Computed values

Q: What does r²SCAN give for a S vacancy adjacent to Se incorporated on the S sublattice in 2H-molybdenum disulphide in P63/mmc (2H polytype, experimental lattice constants, charge state 0) (remark: such values missed their lab check, which had only other elements)?
A: The initial-state ΔBE(Mo 3d) vs. defect-free crystal (single atom at r = 3.7 Å from defect center) is -0.09 eV, the ΔEB(S 2p) relative to the perfect crystal (initial state, mean of 2 atoms 4.1 Å from the defect centre) is 0.01 eV, the sulfur 2p initial-state chemical shift in binding energy, referenced to the perfect lattice and averaged over the 2 atoms in the lower-valued of 2 distinct sets lying 4.2 Å from the centre of the defect is 0.00 eV, the S 2p BE shift vs. defect-free bulk in the initial-state approximation (single atom 4.2 Å from the defect centre, higher-valued of 2 environments at this distance) is 0.07 eV, the initial-state ΔBE(S 2p) vs. defect-free crystal (single atom at r = 4.6 Å from defect center) is 0.01 eV and the initial-state ΔBE(S 2p) vs. defect-free crystal (single atom at r = 4.8 Å from defect center) is -0.01 eV.